DFT results

| compound | symmetry | theory | V/N [Å3/atom] |
|---|---|---|---|
| L12 Ni3Pt | Pm-3m | PET-OMat-S (machine-learned potential) | 12.1 |